When rhombohedral TiSiC<sub>2</sub> [R3m, no. 160] is calculated with GW (G0W0 from PBE), the calculated bandgap is 1.8 eV.